Computed values

Bi2Si3O9 (P63/m), Zn substituting for Bi, 1 in 4 | r²SCAN+D4 (remark: doubtful: a missing or small moment may come from starting with too little spin, or none) | substitution energy 2.8 eV
V4C2Si (Cmcm, orthorhombic), Sb-on-Si substitution, 1 in 6 | SG4 (remark: doubtful: it includes the strain energy of another functional's geometry) | substitution energy 2.1 eV
Rb2K2CdBi2 (R-3m, rhombohedral), Hg-on-Cd substitution, 1 in 4 | N12 (remark: doubtful: it includes the strain energy of another functional's geometry) | substitution energy -0.2 eV
Ca2CdBi2 (Cmc21), Zn substituting for Cd, 1 in 6 | SG4 (remark: doubtful: it includes the strain energy of another functional's geometry) | substitution energy 0.1 eV
AgCu2SbTe4 (I-42m), I substituting for Te, 1 in 20 | optB88-vdW (remark: doubtful: it includes the strain energy of another functional's geometry) | substitution energy -0.7 eV
SrPtZn (P-6m2, hexagonal), Hg-on-Zn substitution, 1 in 8 | r²SCAN | substitution energy 0.3 eV
Bi2CuO4 (P4/ncc, tetragonal), Cl-on-O substitution, 1 in 16 | HSE06 (remark: not the ground state; doubtful: it includes the strain energy of another functional's geometry) | substitution energy 2.1 eV
Ti3Mn8Al (P3m1, trigonal), Zr-on-Ti substitution (next to 3 Al, 12 Mn and 1 Ti), 1 in 9 | r²SCAN+SOC (remark: doubtful: it includes the strain energy of another functional's geometry) | substitution energy 0.4 eV
Nb6MoRu (I4/mmm, tetragonal), Ir-on-Ru substitution, 1 in 4 | SevenNet-0 (machine-learned potential) | substitution energy -0.5 eV
InGa2AlP4 (P-42m, tetragonal), Hg-on-Ga substitution, 1 in 8 | PET-OMat-S (machine-learned potential) | substitution energy 1.5 eV
BeZn4Te5 (R3m, rhombohedral), Bi-on-Zn substitution (site 3 of 4), 1 in 16 | SevenNet-l3i5 (machine-learned potential) | substitution energy 1.3 eV
FeGa (R-3m), Li substituting for Fe (site 1 of 3), 1 in 13 | MACE-MPA-0 (machine-learned potential) | substitution energy 0.2 eV